First-principles data

1. GaMe3 adsorbed on amorphous Al2O3 with 7.2 OH per nm², coverage 0.90 per nm², intact: r²SCAN+rVV10 (remark: one small patch, and a learned potential made the glass; the surface is metastable, as it has a lower form; a bond of the surface opens) shortest bond from adsorbate Ga to surface O 2.06 Å, largest change in Ga-C bond length on adsorption 0.032 Å
2. GaMe3 adsorbed on amorphous SiO2 with 2.1 OSiMe3 and 2.1 OH per nm², adsorbed without dissociation, 0.69/nm²: r²SCAN+rVV10 (remark: distant slab atoms move, so it may depend on the cell's size; one small patch, and a learned potential made the glass; the surface is metastable, as it has a lower form) shortest bond from adsorbate Ga to surface O 2.23 Å, largest change in Ga-C bond length on adsorption 0.020 Å